crystal	case	functional	remark	log D$_{0}$ (base 10, D$_{0}$ in cm²/s) from the Arrhenius relation D = D$_{0}$ exp(-E$_{a}$/kT), q = +1, 100 to 400 °C
interstitial H in amorphous In-Ga-Zn oxide (In:Ga:Zn = 1:4:1)	174-atom sample no. 7	HSE06 (relaxed in HSE06) + transition-state theory with r2SCAN prefactors	a learned potential made the glass; the activation energy is too high, to judge by measurements	-2.0